| Compound | Case | Method | Remark | Result |
|---|---|---|---|---|
| F_i in a-In-Ga-Zn-O (In:Ga:Zn = 1:4:1) | mean over sites, Fermi level at the conduction band minimum, against ½F2 | HSE06 | a learned potential made the glass; not checked against measurements | formation energy (charge -1) -3.40 eV |
| interstitial O in amorphous In-Ga oxide (In:Ga = 2:1) | at a site where it rests at charge 0 as a peroxide ion, with O bonded to Ga at 1.88 Å, In at 2.39 Å, and O bonded to Ga at 1.90 Å, In at 2.23 Å, Fermi level at the conduction band minimum, against ½O2 | r2SCAN | a learned potential made the glass; not checked against measurements, and a related check on crystals missed; one site in one model | formation energy (charge 0) 0.68 eV; formation energy (charge -2) -0.54 eV |
| Al(CH3)3I adsorbed at the Al-terminated γ-TiAl(110) surface | - | rev-vdW-DF2 | this method missed its lab check | formation energy (against Al(s), CH4(g), HI(g) and H2(g)) -0.10 eV |
| oxygen interstitial (O_i) in amorphous Ga2O3 | at a site where it rests at charge 0 as a peroxide ion, with O bonded to Ga at 2.14 Å, Ga at 2.16 Å, and O bonded to Ga at 1.84 Å, Fermi level at the conduction band minimum, against ½O2 | HISS | a learned potential made the glass; not checked against measurements, and a related check on crystals missed; a single hole may be bound too weakly; one site in one model | formation energy (charge -1) -1.18 eV |
| Mo(NH3)F5 adsorbed on the Mo/N-terminated (001) surface of β-Mo2N | - | r2SCAN+rVV10//rev-vdW-DF2 | the same calculation in rev-vdW-DF2 missed its lab check | formation energy (against Mo(s), HF(g), NH3(g) and H2(g)) -6.78 eV |
| F interstitial in amorphous InGaZnO4 (cooling rate 270 K/ps) | at a site where it rests at charge -1 as a fluoride ion, with F bonded to Zn at 2.02 Å, Zn at 2.16 Å, In at 2.22 Å, Fermi level at the conduction band minimum, against ½F2 | r2SCAN | a learned potential made the glass; not checked against measurements; one site in one model | formation energy (charge -1) -3.10 eV |
| SiHCl2 adsorbed on Si-terminated C54-TiSi2(111) precovered with 8.8 Br per nm² | 1.36 nm² cell | optB88-vdW//rev-vdW-DF2 | the same calculation in rev-vdW-DF2 missed its lab check on clean surfaces; the surface itself rearranges; the layer rearranges into a higher form than its reference, and a lower one may exist; an adsorbed state may be short-lived; the layer has a lower arrangement that the search missed; the search may have missed a lower arrangement of the layer; may include a further rebuilding of the surface; the layer is metastable | formation energy (against HCl(g), SiH4(g) and H2(g)) -1.38 eV; change in adsorption energy from the clean surface (positive if weaker) 0.96 eV |
| CH2N adsorbed on Ru(0001) | - | r2SCAN+rVV10//rev-vdW-DF2 | the same calculation in rev-vdW-DF2 missed its lab check | formation energy (against CH4(g), NH3(g) and H2(g)) 0.50 eV |
| interstitial molecular O2 in amorphous gallium zinc oxide (Ga:Zn = 1:1) | at a site beside a void where it rests at charge 0 as a triplet O2 molecule, with O bonded to no metal, and O bonded to no metal, Fermi level at the conduction band minimum, against O2 gas | HSE06 (relaxed in HSE06) | a learned potential made the glass; not checked against measurements, and a related check on crystals missed; without dispersion; one site in one model | formation energy (charge 0) 1.13 eV; formation energy (charge -1) 0.44 eV |
| C2 adsorbed on Sc/Si-terminated ScSi(010) (axes c < a < b) | - | rev-vdW-DF2 | this method missed its lab check | formation energy (against CH4(g) and H2(g)) 3.18 eV |
| interstitial oxygen in amorphous indium zinc oxide (In:Zn = 5:1) | at a site where it rests at charge 0 as a peroxide ion, with O bonded to In at 2.16 Å, In at 2.24 Å, and O bonded to In at 2.16 Å, In at 2.28 Å, Fermi level at the conduction band minimum, against ½O2 | r2SCAN | a learned potential made the glass; not checked against measurements, and a related check on crystals missed; a single hole may be bound too weakly; one site in one model; includes a lasting rearrangement of the glass | formation energy (charge -1) 0.38 eV |
| Cl dopant at the O site of amorphous Ga-Zn-O with cation ratio Ga:Zn = 1:5 | at an O site originally bonded to Ga at 1.84 Å, Zn at 1.96 Å, Zn at 2.06 Å, Zn at 2.15 Å, Fermi level at the conduction band minimum, against ½Cl2 and ½O2 | HSE06 (relaxed in HSE06) | a learned potential made the glass; not checked against measurements; one site in one model; the ion has left its site, so it's more like an interstitial near a neutral vacancy | formation energy (charge -1) 1.91 eV |
| self-trapped holes (a peroxide at charge +2) in amorphous In-Ga-Zn oxide (In:Ga:Zn = 1:2:1) | on atoms within a few Å of an O site at the top of the valence band, originally bonded to Ga at 1.92 Å, Zn at 1.92 Å, Zn at 1.95 Å, In at 2.41 Å, Fermi level at the conduction band minimum, against the perfect film | HSE06 (relaxed in HSE06) | a learned potential made the glass; not checked against measurements, and a related check on crystals missed; one site in one model | formation energy (charge +2) 2.77 eV |
| Ti(CH3CH(CH3)O)4(NH3) adsorbed on N/Ti-terminated TiN(100) | - | r2SCAN+rVV10//rev-vdW-DF2 | the same calculation in rev-vdW-DF2 missed its lab check | formation energy (against Ti(s), CH4(g), H2O(g), NH3(g) and H2(g)) -0.16 eV |
| SiH2N(CH3)2/PtSi(011), Si-terminated, axes b < a < c | - | optB88-vdW//rev-vdW-DF2 | the same calculation in rev-vdW-DF2 missed its lab check | formation energy (against CH4(g), NH3(g), SiH4(g) and H2(g)) -0.22 eV |
| CH2NHC adsorbed on Ni-terminated δ-Ni2Si(100) (axes b < a < c) | - | optB88-vdW//rev-vdW-DF2 | the same calculation in rev-vdW-DF2 missed its lab check | formation energy (against CH4(g), NH3(g) and H2(g)) 3.35 eV |
| adsorbed CH3CC on Al-terminated Al3Ta(110) | - | optB88-vdW//rev-vdW-DF2 | the same calculation in rev-vdW-DF2 missed its lab check | formation energy (against CH4(g) and H2(g)) 3.66 eV |
| substitutional nitrogen impurity (N_O) in amorphous In-Ga-Zn-O of composition In:Ga:Zn = 4:1:1 | at an O site originally bonded to Ga at 1.85 Å, Ga at 1.87 Å, In at 2.13 Å, Fermi level at the conduction band minimum, against ½N2 and ½O2 | DD-PBE0 | a learned potential made the glass; not checked against measurements, and a related check on crystals missed; a single hole may be bound too weakly; one site in one model | formation energy (charge 0) 4.54 eV |
| Cl_i in a-In-Ga-Zn-O (In:Ga:Zn = 2:1:1) | at a site where it rests at charge -1 as a chloride ion, with Cl bonded to Zn at 2.31 Å, In at 2.71 Å, In at 2.88 Å, In at 2.98 Å, Fermi level at the conduction band minimum, against ½Cl2 | HISS | a learned potential made the glass; not checked against measurements; one site in one model | formation energy (charge -1) -2.03 eV |
| O vacancy near the SiO2/Si0.75Ge0.25(001) interface, with Si0.75Ge0.25 strained to Si | 0.7 Å into the amorphous SiO2 from interface 2, at a site bonded to 2 Si, Fermi level at the VBM of Si0.75Ge0.25, against O2 molecules | r2SCAN | one site in one model; not checked against measurements | formation energy (charge +2) 8.19 eV; formation energy (charge +1) 7.73 eV; formation energy (charge 0) 5.72 eV |
| Rh(Me-amd) adsorbed on Si-terminated MnP-type RhSi(011) (axes b < a < c) | Me-amd: N,N'-dimethylacetamidinate | r2SCAN+rVV10//rev-vdW-DF2 | the same calculation in rev-vdW-DF2 missed its lab check | formation energy (against Rh(s), CH4(g), NH3(g) and H2(g)) 3.45 eV |
| adsorbed H atom on H-precovered Mo(321), precoverage 13.5 × 10¹⁴ cm⁻² | 1.11 nm² cell | optB88-vdW//rev-vdW-DF2 | the same calculation in rev-vdW-DF2 missed its lab check on clean surfaces | formation energy (against H2(g)) -0.36 eV; change in adsorption energy from the clean surface (positive if weaker) 0.39 eV |
| substitutional nitrogen impurity (N_O) in amorphous In-Ga-Zn-O of composition In:Ga:Zn = 1:3:2 | at an O site originally bonded to Ga at 1.84 Å, Ga at 1.85 Å, Zn at 1.99 Å, Fermi level at the conduction band minimum, against ½N2 and ½O2 | HISS | a learned potential made the glass; not checked against measurements, and a related check on crystals missed; a single hole may be bound too weakly; one site in one model | formation energy (charge 0) 4.60 eV |
| near-interface oxygen vacancy in a-Al2O3/a-SiO2 | 4.5 Å into the amorphous SiO2 from interface 2, at a site bonded to 2 Si, Fermi level at the VBM of amorphous Al2O3, against O2 molecules | HISS | one site in one model; not checked against measurements | formation energy (charge +1) 2.36 eV; formation energy (charge 0) 6.00 eV |